Simulation summary

Crystal & System & Method & Minimum magnesium–nitrogen separation r$_{min}$ [angstrom] & Radial force constant of the shortest Mg–N pair [eV/Å²] & Magnesium–nitrogen separation for the 2nd to 3rd closest neighbouring nitrogen atoms [angstrom] & k$_{stretch}$(Mg–N) for the 2nd–3rd closest N atoms to Mg [eV/Å²] & d(Mg–N) for the 4th–5th nearest N atoms [angstrom] & Bond-stretching force constant k between Mg and its 4th through 5th closest N atoms [eV/Å²] \\
\hline
AlN & Mg interstitial (Mg$_{i}$), charge-neutral & HSE06 hybrid DFT & 1.98 & 7.5 & 2.19 & 0.7 & 2.26 & 0.3 \\